Calculated properties

When ordered Hf0.5Ti0.5SnC2 (#156) ((11-20) biaxial strain, ε = -1%) is calculated with GW (G0W0 from r2SCAN), the calculated lowest direct bandgap is 1.814 eV.
When the vanadium iridium germanide VIrGe (#216) (at the lattice parameters of VCoGe) is calculated with optB86b-vdW, the calculated lowest direct bandgap is 1.024 eV.
When BiSbTe2S (#10) is calculated with HSE03, the calculated lowest direct bandgap is 0.480 eV.
When ordered Sn0.2Si0.8 (#119) (at the lattice parameters of GeSi4) is calculated with HISS, the calculated lowest direct bandgap is 0.736 eV.
We ran HSE06+D3(BJ) on 1T-tin(IV) sulfide (ε_[1-100] = -2%, uniaxial) and found that its calculated lowest direct bandgap is 2.764 eV. Experiment gives unstrained SnS2 (CdI2 type (C6), P-3m1) a smallest direct gap of 2.88 eV (direct transition, optical absorption).
We ran MN12-SX on the sodium platinum selenide Na2PtSe2 (#36) (ε = +2.4% along [010], all other strain components zero) and found that its calculated lowest direct bandgap is 2.542 eV.
We ran DFT-HSE06 on TiRuAl2 (F-43m) (-1.2% biaxial strain in the (001) plane) and found that its calculated lowest direct bandgap is 0.856 eV.
We ran evGW@r2SCAN on Sr2SbSnP (#11) and found that its calculated lowest direct bandgap is 1.454 eV.
When 3R-molybdenum disulphide (#160) is calculated with RS-DDH, the calculated lowest direct bandgap is 2.223 eV.
When ordered Cd0.75Hg0.25S0.5Se0.5 (#160) is calculated with DFT-HSE06, the calculated lowest direct bandgap is 1.127 eV.
When the cesium scandium oxide CsScO2 (#194) is calculated with DFT (LDA), the calculated lowest direct bandgap is 2.867 eV.
When Al2TeSe4 (#87) (ε_[110] = -3%, uniaxial) is calculated with evGW0@r2SCAN, the calculated lowest direct bandgap is 3.049 eV.